Calculated properties

According to r²SCAN, P substituting for Si at the Σ5 (310)[001] symmetric tilt grain boundary in fluorite CoSi2 (Si-site substitution, d = 3.0 Å from the GB plane, GB area per solute 0.89 nm²) (remark: not checked against measurements) has an E_seg vs. substitutional solute in bulk CoSi2 (E_seg < 0: segregation favored) of -0.18 eV.